{"formula": "sodalite-type Al6Ca4O13", "xc": "r²SCAN", "remark": "signs depend on the cell's orientation", "r41^ion [pm/V]": 0.63}
{"formula": "BiAlO3", "sg": "R3m", "xc": "r²SCAN", "remark": "signs depend on the cell's orientation", "r51^ion [pm/V]": 15.0, "r13^ion [pm/V]": 7.69, "r33^ion [pm/V]": 7.23, "r22^ion [pm/V]": -5.42}
{"formula": "GaSrAsO", "sg": "P6_3mc", "xc": "r²SCAN", "remark": "signs depend on the cell's orientation", "r33^ion [pm/V]": 0.69, "r51^ion [pm/V]": 0.74, "r13^ion [pm/V]": 0.19}
{"formula": "Au3P11", "sg": "Cm", "xc": "r²SCAN", "remark": "signs depend on the cell's orientation", "r33^ion [pm/V]": 0.60, "r42^ion [pm/V]": -0.01, "r11^ion [pm/V]": -0.01, "r23^ion [pm/V]": 0.62, "r13^ion [pm/V]": 0.61, "r62^ion [pm/V]": -0.17}
{"formula": "h-InTbO3", "xc": "r²SCAN", "remark": "signs depend on the cell's orientation", "r33^ion [pm/V]": -1.07, "r51^ion [pm/V]": 0.55, "r13^ion [pm/V]": 0.00}
{"formula": "Bi2MgHfO6", "sg": "R3", "xc": "r²SCAN", "remark": "signs depend on the cell's orientation", "r33^ion [pm/V]": 10.3, "r13^ion [pm/V]": 9.51, "r51^ion [pm/V]": 9.29, "r22^ion [pm/V]": 5.82, "r11^ion [pm/V]": 3.50, "r41^ion [pm/V]": 3.09}
{"formula": "W2SeS3", "sg": "Pm", "xc": "r²SCAN and r²SCAN+rVV10", "remark": "signs depend on the cell's orientation", "r33^ion [pm/V]": -0.19, "r21^ion [pm/V]": 0.07, "r62^ion [pm/V]": 0.07, "r11^ion [pm/V]": -0.06, "r42^ion [pm/V]": -0.02, "r51^ion [pm/V]": -0.01}
{"formula": "MgAu2(SO4)4", "sg": "Fdd2", "xc": "r²SCAN", "remark": "signs depend on the cell's orientation", "r13^ion [pm/V]": -0.62, "r33^ion [pm/V]": -0.57, "r51^ion [pm/V]": 0.22, "r23^ion [pm/V]": -0.22, "r42^ion [pm/V]": 0.30}
{"formula": "Ca4AsNSe", "sg": "I4mm", "xc": "r²SCAN", "remark": "signs depend on the cell's orientation", "r33^ion [pm/V]": -2.39, "r13^ion [pm/V]": -2.72, "r51^ion [pm/V]": -1.26}
{"formula": "Te2SeO7", "sg": "Pmn2_1", "xc": "r²SCAN and r²SCAN+rVV10", "remark": "signs depend on the cell's orientation", "r33^ion [pm/V]": 5.28, "r51^ion [pm/V]": 4.48, "r23^ion [pm/V]": -1.83, "r13^ion [pm/V]": 0.69, "r42^ion [pm/V]": -1.08}
{"formula": "InYSeS", "sg": "P-6m2", "xc": "r²SCAN and r²SCAN+rVV10", "remark": "signs depend on the cell's orientation", "r22^ion [pm/V]": -0.38}
{"formula": "ZnCaBaAs2", "sg": "Cmc2_1", "xc": "r²SCAN and r²SCAN+rVV10", "remark": "signs depend on the cell's orientation", "r33^ion [pm/V]": 2.35, "r13^ion [pm/V]": -0.47, "r51^ion [pm/V]": -0.32, "r23^ion [pm/V]": -0.05, "r42^ion [pm/V]": -0.22}
{"formula": "Ru2AsP3", "sg": "Pm", "xc": "r²SCAN", "remark": "signs depend on the cell's orientation", "r11^ion [pm/V]": -0.31, "r21^ion [pm/V]": -0.62, "r33^ion [pm/V]": -0.25, "r31^ion [pm/V]": -0.39, "r62^ion [pm/V]": -0.15, "r13^ion [pm/V]": -0.26}
{"formula": "Ge2SeS", "sg": "R3m", "xc": "r²SCAN and r²SCAN+rVV10", "remark": "signs depend on the cell's orientation", "r33^ion [pm/V]": 1.44, "r51^ion [pm/V]": 1.75, "r22^ion [pm/V]": 0.20, "r13^ion [pm/V]": 0.43}
{"formula": "CrBi2O6", "sg": "Aea2", "xc": "r²SCAN", "remark": "signs depend on the cell's orientation", "r33^ion [pm/V]": -16.7, "r51^ion [pm/V]": -13.2, "r13^ion [pm/V]": -8.24, "r23^ion [pm/V]": -3.12, "r42^ion [pm/V]": -0.04}
{"formula": "Cd4ZnS5", "sg": "R3m", "xc": "r²SCAN", "remark": "signs depend on the cell's orientation", "r33^ion [pm/V]": -1.08, "r22^ion [pm/V]": 0.97, "r51^ion [pm/V]": 0.68, "r13^ion [pm/V]": 0.48}
{"formula": "YBiV2O8", "sg": "I-4m2", "xc": "r²SCAN", "remark": "signs depend on the cell's orientation", "r13^ion [pm/V]": 5.44, "r51^ion [pm/V]": 1.30}
{"formula": "CaLaAl3O7", "sg": "Cmm2", "xc": "r²SCAN", "remark": "signs depend on the cell's orientation", "r51^ion [pm/V]": -0.42, "r42^ion [pm/V]": 0.28, "r23^ion [pm/V]": 0.10, "r33^ion [pm/V]": 0.11, "r13^ion [pm/V]": 0.01}
{"formula": "SnHg2SiP4", "sg": "I-4", "xc": "r²SCAN", "remark": "signs depend on the cell's orientation", "r63^ion [pm/V]": -0.98, "r41^ion [pm/V]": -0.38, "r51^ion [pm/V]": -0.02, "r13^ion [pm/V]": -0.27}
{"formula": "CoLaSeO6", "sg": "P312", "xc": "r²SCAN and r²SCAN+U", "remark": "signs depend on the cell's orientation", "r22^ion [pm/V]": -0.29, "r41^ion [pm/V]": -0.32}
{"formula": "Li4Be3(PO4)3Br", "sg": "P-43n", "xc": "r²SCAN", "remark": "signs depend on the cell's orientation", "r41^ion [pm/V]": -0.03}
{"formula": "BiMg2CaP", "sg": "P3m1", "xc": "r²SCAN and r²SCAN+rVV10", "remark": "signs depend on the cell's orientation", "r33^ion [pm/V]": 0.86, "r51^ion [pm/V]": 0.17, "r22^ion [pm/V]": -0.21, "r13^ion [pm/V]": -0.56}
{"formula": "In2TeS2", "sg": "I41md", "xc": "r²SCAN and r²SCAN+rVV10", "remark": "signs depend on the cell's orientation", "r33^ion [pm/V]": -0.46, "r51^ion [pm/V]": -1.18, "r13^ion [pm/V]": -0.04}
{"formula": "InAgCaF6", "sg": "P4_2nm", "xc": "r²SCAN", "remark": "signs depend on the cell's orientation", "r13^ion [pm/V]": -0.07, "r51^ion [pm/V]": -0.05, "r33^ion [pm/V]": -0.21}
{"formula": "Zn4B6O13", "sg": "I-43m", "xc": "r²SCAN", "remark": "signs depend on the cell's orientation", "r41^ion [pm/V]": 0.48}
{"formula": "Ag2In2SiS6", "sg": "Cc", "xc": "r²SCAN", "remark": "signs depend on the cell's orientation", "r11^ion [pm/V]": -1.77, "r42^ion [pm/V]": -1.26, "r53^ion [pm/V]": 0.73, "r31^ion [pm/V]": 0.74, "r23^ion [pm/V]": -0.17, "r13^ion [pm/V]": -0.46}
{"formula": "Hf2ZrNi4Sb4", "sg": "I-42m", "xc": "r²SCAN", "remark": "signs depend on the cell's orientation", "r41^ion [pm/V]": -0.48, "r63^ion [pm/V]": -0.46}
{"formula": "Ga2BaGeSe6", "sg": "P1", "xc": "r²SCAN and r²SCAN+rVV10", "remark": "signs depend on the cell's orientation", "r11^ion [pm/V]": -0.39, "r22^ion [pm/V]": -1.15, "r12^ion [pm/V]": -0.88, "r61^ion [pm/V]": -0.60, "r43^ion [pm/V]": 0.15, "r33^ion [pm/V]": -1.28}
{"formula": "WTe2", "sg": "P-6m2", "xc": "r²SCAN and r²SCAN+rVV10", "remark": "signs depend on the cell's orientation", "r22^ion [pm/V]": -0.03}
{"formula": "Ga4As3P", "sg": "P-43m", "xc": "r²SCAN", "remark": "signs depend on the cell's orientation", "r41^ion [pm/V]": -0.81}
{"formula": "ZnH4C4O4", "sg": "C2", "xc": "r²SCAN", "remark": "signs depend on the cell's orientation", "r41^ion [pm/V]": -1.92, "r43^ion [pm/V]": 0.81, "r22^ion [pm/V]": 0.89, "r32^ion [pm/V]": 0.42, "r63^ion [pm/V]": -0.44, "r12^ion [pm/V]": 0.06}
{"formula": "GaScBa2S5", "sg": "Cmc2_1", "xc": "r²SCAN and r²SCAN+rVV10", "remark": "signs depend on the cell's orientation", "r42^ion [pm/V]": -0.93, "r23^ion [pm/V]": -0.89, "r13^ion [pm/V]": 0.45, "r33^ion [pm/V]": -0.70, "r51^ion [pm/V]": 0.11}